Computed values

- gas-phase reaction CoCl2(NMe3) → CoCl2 + NMe3: a collision-limit estimate on ωB97M(2)//PBE0-D3(BJ) (remark: not checked against measurements) log10(k∞,max/s⁻¹) at 200 °C 3.1, log10(k∞,max/s⁻¹) at 300 °C 5.5, log10(k∞,max/s⁻¹) at 400 °C 7.2
- gas-phase reaction Si(NH2)2(NMe2)2 → Si(NH2)2(NMe2) + NMe2: a collision-limit estimate on ωB97M-V//PBE0-D3(BJ) (remark: not checked against measurements) log10(k∞,max/s⁻¹) at 200 °C -25.2, log10(k∞,max/s⁻¹) at 300 °C -17.2, log10(k∞,max/s⁻¹) at 400 °C -11.6
- gas-phase reaction SbCl2 → SbCl + Cl: a collision-limit estimate on ωB97M(2)//PBE0-D3(BJ) (remark: not checked against measurements) log10(k∞,max/s⁻¹) at 200 °C -19.1, log10(k∞,max/s⁻¹) at 300 °C -13.1, log10(k∞,max/s⁻¹) at 400 °C -8.8
- gas-phase reaction BH2I → BH2 + I: a collision-limit estimate on CCSD(T)//PBE0-D3(BJ) (remark: not checked against measurements) log10(k∞,max/s⁻¹) at 200 °C -23.3, log10(k∞,max/s⁻¹) at 300 °C -16.4, log10(k∞,max/s⁻¹) at 400 °C -11.5
- gas-phase reaction [Cu(OEt)]2 → 2 Cu(OEt): a collision-limit estimate on ωB97M(2)//PBE0-D3(BJ) (remark: not checked against measurements) log10(k∞,max/s⁻¹) at 200 °C -7.5, log10(k∞,max/s⁻¹) at 300 °C -2.8, log10(k∞,max/s⁻¹) at 400 °C 0.5
- gas-phase reaction InHMe2 → InHMe + Me: a collision-limit estimate on PBE0-D3(BJ) (remark: not checked against measurements) log10(k∞,max/s⁻¹) at 200 °C -10.6, log10(k∞,max/s⁻¹) at 300 °C -5.6, log10(k∞,max/s⁻¹) at 400 °C -2.1
- gas-phase reaction GeCl3(NHtBu) → GeCl3 + NHtBu: a collision-limit estimate on ωB97M-V//PBE0-D3(BJ) (remark: not checked against measurements) log10(k∞,max/s⁻¹) at 200 °C -16.1, log10(k∞,max/s⁻¹) at 300 °C -9.8, log10(k∞,max/s⁻¹) at 400 °C -5.3
- gas-phase reaction HfCl3(OtBu) → HfCl2(OtBu) + Cl: a collision-limit estimate on PBE0-D3(BJ) (remark: not checked against measurements) log10(k∞,max/s⁻¹) at 200 °C -38.4, log10(k∞,max/s⁻¹) at 300 °C -28.6, log10(k∞,max/s⁻¹) at 400 °C -21.8
- the gas-phase reaction BMe2(NSi2H6) → BMe2 + NSi2H6, NSi2H6: disilylamido: a collision-limit estimate on CCSD(T)//PBE0-D3(BJ) (remark: not checked against measurements) log10(k∞,max/s⁻¹) at 200 °C -41.9, log10(k∞,max/s⁻¹) at 300 °C -31.0, log10(k∞,max/s⁻¹) at 400 °C -23.4
- gas-phase reaction ZnCl(OSiMe3) → ZnCl + OSiMe3: a collision-limit estimate on r2SCAN-D4//PBE0-D3(BJ) (remark: not checked against measurements) log10(k∞,max/s⁻¹) at 200 °C -26.3, log10(k∞,max/s⁻¹) at 300 °C -18.5, log10(k∞,max/s⁻¹) at 400 °C -13.0
- gas-phase reaction GaH2(NHMe) → GaH2 + NHMe: a collision-limit estimate on ωB97M(2)//PBE0-D3(BJ) (remark: not checked against measurements) log10(k∞,max/s⁻¹) at 200 °C -22.3, log10(k∞,max/s⁻¹) at 300 °C -15.2, log10(k∞,max/s⁻¹) at 400 °C -10.2
- gas-phase reaction RhCp(cod) → Rh(cod) + Cp, cod: 1,5-cyclooctadiene: a collision-limit estimate on CCSD(T)//PBE0-D3(BJ) (remark: not checked against measurements) log10(k∞,max/s⁻¹) at 200 °C -25.4, log10(k∞,max/s⁻¹) at 300 °C -17.4, log10(k∞,max/s⁻¹) at 400 °C -11.7
- the gas-phase reaction AlMe3(thf) → AlMe3 + THF, thf: tetrahydrofuran: a collision-limit estimate on ωB97M(2)//PBE0-D3(BJ) (remark: not checked against measurements) log10(k∞,max/s⁻¹) at 200 °C 8.2, log10(k∞,max/s⁻¹) at 300 °C 9.9, log10(k∞,max/s⁻¹) at 400 °C 11.1
- the gas-phase reaction Ti(NMe2)3(OEt) → Ti(NMe2)3 + OEt: a collision-limit estimate on CCSD(T)//PBE0-D3(BJ) (remark: not checked against measurements) log10(k∞,max/s⁻¹) at 200 °C -31.2, log10(k∞,max/s⁻¹) at 300 °C -22.3, log10(k∞,max/s⁻¹) at 400 °C -16.0
- gas-phase reaction GaMe2(OCH2CF3) → GaMe2 + OCH2CF3: a collision-limit estimate on ωB97M-V//PBE0-D3(BJ) (remark: not checked against measurements) log10(k∞,max/s⁻¹) at 200 °C -26.4, log10(k∞,max/s⁻¹) at 300 °C -18.3, log10(k∞,max/s⁻¹) at 400 °C -12.6
- gas-phase reaction Zr(CF3)(OMe)3 → Zr(CF3)(OMe)2 + OMe: a collision-limit estimate on PBE0-D3(BJ) (remark: not checked against measurements; a species has a lower, rearranged form) log10(k∞,max/s⁻¹) at 200 °C -31.7, log10(k∞,max/s⁻¹) at 300 °C -22.7, log10(k∞,max/s⁻¹) at 400 °C -16.4
- gas-phase reaction NbF4 → NbF3 + F: a collision-limit estimate on ωB97M-V//PBE0-D3(BJ) (remark: not checked against measurements; a ground state's spin is unsure) log10(k∞,max/s⁻¹) at 200 °C -43.5, log10(k∞,max/s⁻¹) at 300 °C -32.9, log10(k∞,max/s⁻¹) at 400 °C -25.4
- gas-phase reaction GaH2(OiPr) → GaH2 + OiPr: a collision-limit estimate on ωB97M-V//PBE0-D3(BJ) (remark: not checked against measurements) log10(k∞,max/s⁻¹) at 200 °C -25.0, log10(k∞,max/s⁻¹) at 300 °C -17.4, log10(k∞,max/s⁻¹) at 400 °C -12.1
- the gas-phase reaction InH2(NEtMe) → InH2 + NEtMe: a collision-limit estimate on r2SCAN-D4//PBE0-D3(BJ) (remark: not checked against measurements) log10(k∞,max/s⁻¹) at 200 °C -7.7, log10(k∞,max/s⁻¹) at 300 °C -3.1, log10(k∞,max/s⁻¹) at 400 °C 0.1
- gas-phase reaction Ir(C5Me5)(cod) → Ir(cod) + C5Me5, cod: 1,5-cyclooctadiene: a collision-limit estimate on PBE0-D3(BJ) (remark: not checked against measurements) log10(k∞,max/s⁻¹) at 200 °C -29.4, log10(k∞,max/s⁻¹) at 300 °C -20.4, log10(k∞,max/s⁻¹) at 400 °C -14.2
- the gas-phase reaction Ga(tfac) → Ga + tfac, tfac: trifluoroacetylacetonato: a collision-limit estimate on ωB97M-V//PBE0-D3(BJ) (remark: not checked against measurements) log10(k∞,max/s⁻¹) at 200 °C -29.7, log10(k∞,max/s⁻¹) at 300 °C -21.5, log10(k∞,max/s⁻¹) at 400 °C -15.8
- gas-phase reaction Cu(acac)(PH3) → Cu(acac) + PH3, acac: acetylacetonato: a collision-limit estimate on CCSD(T)//PBE0-D3(BJ) (remark: not checked against measurements) log10(k∞,max/s⁻¹) at 200 °C 2.0, log10(k∞,max/s⁻¹) at 300 °C 4.5, log10(k∞,max/s⁻¹) at 400 °C 6.3
- gas-phase reaction ZnMe(hmds) → ZnMe + hmds, hmds: bis(trimethylsilyl)amido: a collision-limit estimate on ωB97M(2)//PBE0-D3(BJ) (remark: not checked against measurements) log10(k∞,max/s⁻¹) at 200 °C -25.8, log10(k∞,max/s⁻¹) at 300 °C -17.9, log10(k∞,max/s⁻¹) at 400 °C -12.4
- gas-phase reaction W(PF3)3 → W(PF3)2 + PF3: a collision-limit estimate on PBE0-D3(BJ) (remark: not checked against measurements) log10(k∞,max/s⁻¹) at 200 °C -10.2, log10(k∞,max/s⁻¹) at 300 °C -4.7, log10(k∞,max/s⁻¹) at 400 °C -0.8
- gas-phase reaction Cu(tfac) → Cu + tfac, tfac: trifluoroacetylacetonato: a collision-limit estimate on ωB97M(2)//PBE0-D3(BJ) (remark: not checked against measurements) log10(k∞,max/s⁻¹) at 200 °C -22.6, log10(k∞,max/s⁻¹) at 300 °C -15.7, log10(k∞,max/s⁻¹) at 400 °C -10.8
- gas-phase reaction CuF2 → CuF + F: a collision-limit estimate on ωB97M-V//PBE0-D3(BJ) (remark: not checked against measurements) log10(k∞,max/s⁻¹) at 200 °C -23.2, log10(k∞,max/s⁻¹) at 300 °C -16.2, log10(k∞,max/s⁻¹) at 400 °C -11.4
- gas-phase reaction BiH2Br → BiH2 + Br: a collision-limit estimate on r2SCAN-D4//PBE0-D3(BJ) (remark: not checked against measurements) log10(k∞,max/s⁻¹) at 200 °C -12.0, log10(k∞,max/s⁻¹) at 300 °C -7.1, log10(k∞,max/s⁻¹) at 400 °C -3.8
- the gas-phase reaction MoBr → Mo + Br: a collision-limit estimate on CCSD(T)//PBE0-D3(BJ) (remark: not checked against measurements) log10(k∞,max/s⁻¹) at 200 °C -19.9, log10(k∞,max/s⁻¹) at 300 °C -14.0, log10(k∞,max/s⁻¹) at 400 °C -9.8
- the gas-phase reaction TiCp2Br2 → TiCp2Br + Br: a collision-limit estimate on PBE0-D3(BJ) (remark: not checked against measurements) log10(k∞,max/s⁻¹) at 200 °C -8.7, log10(k∞,max/s⁻¹) at 300 °C -4.2, log10(k∞,max/s⁻¹) at 400 °C -1.0
- the gas-phase reaction Zn(SiH3)2 → Zn(SiH3) + SiH3: a collision-limit estimate on r2SCAN-D4//PBE0-D3(BJ) (remark: not checked against measurements) log10(k∞,max/s⁻¹) at 200 °C -10.4, log10(k∞,max/s⁻¹) at 300 °C -5.3, log10(k∞,max/s⁻¹) at 400 °C -1.8
- gas-phase reaction BMe3(NMe3) → BMe3 + NMe3: a collision-limit estimate on PBE0-D3(BJ) (remark: not checked against measurements; at the collision or kT/h limit) log10(k∞,max/s⁻¹) at 200 °C 13.0, log10(k∞,max/s⁻¹) at 300 °C 13.1
- gas-phase reaction AlMeCl2(PMe3) → AlMeCl2 + PMe3: a collision-limit estimate on PBE0-D3(BJ) (remark: not checked against measurements) log10(k∞,max/s⁻¹) at 200 °C 3.1, log10(k∞,max/s⁻¹) at 300 °C 5.7, log10(k∞,max/s⁻¹) at 400 °C 7.6